Computed values

crystal, symmetry, system, theory, remark, result, measured
tetragonal ordered Si0.75Ge0.25, P-4m2, -, WC, -, second-order elastic constant C44 70.78 GPa, -
Pb3GeSSe2Te, -, free-standing 2D crystal, DFT-PBEsol, -, mixing enthalpy ΔH_mix with respect to Pb4SSe2Te and Ge4SSe2Te in the same 2D structure -10.18 meV atom⁻¹, -
monoclinic ordered Mg0.5Zn0.5O, Cm, "(0 1 0) surface plane, film 4.9 angstroms in thickness", PBE0@PBE, -, E_vac − E_VBM 7.47 eV, -
monoclinic LaLuY2O6, Cm, "(0 1 0) surface plane, film 5.5 angstroms in thickness", DFT-r2SCAN, -, E_vac − E_CBM 1.26 eV, -
orthorhombic FeCoPtNi, Pmmm, "copper substituting for cobalt, 25% Cu doping", LAK, -, DOS within ~0.4 eV of EF 0.434 states/eV per atom; spin polarization near the Fermi level -47.82 %; total magnetic moment per cell 23.11 Bohr magnetons; max. atomic spin moment ms 3.357 Bohr magnetons, -
orthorhombic caesium lead bromide, -, "(0 1 0) surface plane, film 4.5 angstroms in thickness", DFT-PBE, -, E_vac − E_CBM 2.53 eV, -
MoSSe, -, free-standing 2D crystal, HSEsol, -, calculated VBM–CBM gap 2.21 eV, -
monoclinic NbMoAs4, C2/m, "(1 0 0) surface plane, film 12.6 angstroms in thickness", DFT-PBE, -, mean nearest-neighbour distance 2.712 Å; film thickness measured between the outermost atomic centers 11.36 Å; minimum distance between any two atoms 2.663 Å, -
AlBN2, -, "thin (11-20)-oriented layer, ca. 7 Å thick, in the ordered crystal's own setting", DFT-PBEsol, -, E_vac − E_VBM 5.01 eV, -
hexagonal MoFe3, P63/mmc, "(0001) surface plane, film 4.0 angstroms in thickness", DFT-PBEsol, -, mean nearest-neighbour distance 2.357 Å; film thickness measured between the outermost atomic centers 1.894 Å; minimum distance between any two atoms 2.350 Å, -
InAlN2, Pmn21, "neutral Al-on-In antisite, 32-atom cell", HSE06@PBE, -, calculated widest gap in the density of states around EF 2.201 eV; calculated ε(lowest unoccupied) − ε(highest occupied) 2.201 eV, "Al0.5In0.5N (alloy, wurtzite, P63mc): optical gap = 2.56 eV (film, sputtered on sapphire, degenerate n-type 10^20-10^21 cm-3, Burstein-Moss shifted)"
Bi2SSeTe, R3m, -, PBE+D3(BJ), doubtful: the gap is so narrow that the bands may be inverted, direction-averaged hole mass mh (harmonic mean) 0.185 mₑ, -
BiSeI, Pnma, "neutral Bi vacancy, 24-atom cell", PBE+D3(BJ), -, total magnetic moment per cell 0.998 Bohr magnetons; max. atomic spin moment ms 0.260 Bohr magnetons, -
monoclinic In4Ga2P3As3, Cm, -, PET-OMat-S+D3(BJ) (machine-learned potential), -, elastic Debye temperature θD 280.3 K, -
trigonal TaW2MoN4, P3m1, -, PET-MAD-S 1.6 (machine-learned potential), -, heat of formation -0.53 eV per atom, -
tetragonal MnFeCo, I4mm, -, PET-OMat-S (machine-learned potential), without LO-TO splitting, top zone-centre optical mode 287 cm^-1, -